| Formula | Space group | Case | Method | Remark | Result |
|---|---|---|---|---|---|
| amorphous Ga-Zn oxide (Ga:Zn = 5:1) | - | Ga atom (neighbours O at 1.85, 1.86, 1.86 and 1.87 Å; nearest metal Ga at 3.11 Å; 1.67 Å from the defect) at an O vacancy (charge +1; the missing O was bonded to 2 Ga and 1 Zn; nearest metals Ga at 1.7 Å, Ga at 2.5 Å, Zn at 2.8 Å, Ga at 3.4 Å and Ga at 3.6 Å) | HSE06 on r2SCAN geometries | not checked against measurements; a learned potential made the glass; it may ionize in a larger cell; this method's Ga and In couplings were 30 to 70% too small in two measured radicals; the isotropic part lacks core polarization; this form is never the stable one in HSE06 | isotropic ⁶⁹Ga hyperfine coupling 240 MHz; principal ⁶⁹Ga hyperfine value (smallest in size) 235 MHz; principal ⁶⁹Ga hyperfine value (middle in size) 235 MHz; principal ⁶⁹Ga hyperfine value (largest in size) 251 MHz |
| bimolecular oxidative-addition reaction between Ru(CO)4(g) and NH3(g) producing RuH(NH2)(CO)4(g) | - | - | transition-state theory with Eckart tunneling on PW6B95-D3(BJ)//ωB97X-D3(BJ) | the same calculation in ωB97M-V missed its lab check on rates; may be far slower at low pressure | log10 of the rate constant in cm³ molecule⁻¹ s⁻¹ (100 °C, high-pressure limit) -26.7; log10 of the rate constant in cm³ molecule⁻¹ s⁻¹ (200 °C, high-pressure limit) -24.0; log10 of the rate constant in cm³ molecule⁻¹ s⁻¹ (300 °C, high-pressure limit) -22.1; log10 of the rate constant in cm³ molecule⁻¹ s⁻¹ (400 °C, high-pressure limit) -20.7 |
| wurtzite GaN | P63mc | interstitial Pt, net spin 0 μB at charge +2 and 1 μB at charge +1 | DD-r2SCAN | a lower electronic state was found; other motions may carry the capture; such barriers missed their lab check, and real ones can be far lower | Marcus capture barrier (electron capture at charge +2) 1.08 eV |
| amorphous TiO2 with 4.1 OH per nm² | - | reaction C3H9Si* + H2 → C3H10Si + H* at a full inhibitor layer of (dimethylamino)trimethylsilane (bound by SiMe3(NMe2) + H* → SiC3H9* + C2H7N; 3.4 per nm²), 1.46 nm² cell | r2SCAN+rVV10 | one patch of a glass that a learned potential made | length of the new H-O bond in the product 0.98 Å |
| hydrogen-passivated silicon (001) 2×1 surface with one Ga neighbour in the top layer, at the nearest equivalent site not bonded to the reaction site | - | reaction H* + H* → H2(g) (recombinative desorption) at neighbouring atoms of two dimers in one row (Si-H and Si-H), H-free Ga, 2.36 nm² cell | transition-state theory on RPBE//r2SCAN+rVV10 | r2SCAN+rVV10 missed its lab check on barriers | log10 of the rate constant of crossing the barrier in s⁻¹ (400 °C) -1.3; log10 of the rate constant of crossing the barrier in s⁻¹ (600 °C) 2.3; log10 of the rate constant of crossing the barrier in s⁻¹ (800 °C) 4.5; log10 of the rate constant of crossing the barrier in s⁻¹ (1000 °C) 6.1 |
| the gas-phase ligand exchange WOCl4 + SiH2Cl2 → WH(O)Cl3 + SiHCl3 | - | - | PBE0-D3(BJ)//ωB97X-D3(BJ) | not checked against measurements | activation enthalpy at 298 K (from separated reactants, singlet path) 64.4 kJ/mol |
| amorphous In-Ga-Zn oxide (In:Ga:Zn = 1:1:2) | - | O atom (neighbours Ga at 1.86 Å (which has 4 O), Zn at 1.96 Å (4 O), In at 2.15 Å (3 O); 4.35 Å from the defect) at an O vacancy holding one H (charge 0; as H on metal; the missing O was bonded to 1 In, 1 Ga and 2 Zn; nearest metals Ga at 1.8 Å, Zn at 2.3 Å, In at 2.5 Å, Zn at 2.5 Å and Ga at 3.4 Å) | HSE06 on r2SCAN geometries | not checked against measurements; a learned potential made the glass; this form is never the stable one in HSE06 | isotropic ¹⁷O hyperfine coupling -47.3 MHz; principal ¹⁷O hyperfine value (smallest in size) -34.5 MHz; principal ¹⁷O hyperfine value (middle in size) -34.9 MHz; principal ¹⁷O hyperfine value (largest in size) -72.5 MHz |
| Mo(110), with half a layer of O in threefold hollows (2×1) | - | O atom (bonded to S) of intact adsorbed MeSO3H, coverage 0.89 per nm² | RPBE ΔSCF on r2SCAN+rVV10 geometries | its lab check passed, but had no case like this; at best metastable, as a reacted form is lower | core-level O 1s binding energy (from the Fermi level, calibrated to one measured line) 532.22 eV |
| gas-phase reaction Pt(MeCp)HMe2 → Pt(MeCp)Me + CH4 | - | - | PBE0-D3(BJ) | - | magnitude of the transition state's imaginary frequency 490 cm-1; Pt-H distance in the transition state (breaking bond) 1.611 Å; Pt-C distance in the transition state (breaking bond) 2.205 Å; C-H distance in the transition state (forming bond) 1.333 Å |
| gaseous nitrous oxide (N2O) | - | O atom (bonded to N), isolated molecule | r2SCAN on r2SCAN+rVV10 geometries | - | Bader charge of O (ground state) -0.34 e; Bader charge of O (with the core hole, counting its charge) -0.16 e |
| gaseous TiH(NHMe)3⁻ | - | doublet, anion of: hydridotris(methylamido)titanium | ωB97X-D3(BJ) | - | largest N-Ti-N angle 114 degrees |
| amorphous Al2O3 with 7.2 F per nm² | - | O atom (bonded to C, and to Al of the surface) of intact adsorbed acetylacetone (enol), coverage 0.90 per nm² | PBEsol ΔSCF on r2SCAN+rVV10 geometries | its lab check passed, but had no case like this; one small patch, and a learned potential made the glass; the surface is metastable, as it has a lower form | core-level O 1s binding energy (from the vacuum level of the adsorbate-free surface, calibrated to one measured line) 538.57 eV; core-level O 1s binding-energy shift (relative to the substrate's own line) 0.83 eV |